{"compound": "isolated neutral Cu–La atom pair", "system": "lowest electronic state found, relative to the separated-atom limit", "method": "scalar-relativistic PBE0", "remark": "not checked against measurements", "interaction energy (1.3 Å apart) [eV]": 37.71, "interaction energy (1.4 Å apart) [eV]": 23.77, "interaction energy (1.5 Å apart) [eV]": 14.77, "interaction energy (1.6 Å apart) [eV]": 8.945, "interaction energy (1.8 Å apart) [eV]": 2.762, "interaction energy (2 Å apart) [eV]": 0.163}
{"compound": "an isolated pair of neutral S and Pb atoms", "system": "lowest electronic state found, relative to the separate atoms", "method": "scalar-relativistic LDA", "remark": "not checked against measurements", "interaction energy (0.3 Å apart) [eV]": 7699.4, "interaction energy (0.35 Å apart) [eV]": 5200.5, "interaction energy (0.4 Å apart) [eV]": 3622.7, "interaction energy (0.45 Å apart) [eV]": 2580.8, "interaction energy (0.5 Å apart) [eV]": 1882.8, "interaction energy (0.6 Å apart) [eV]": 1069.7}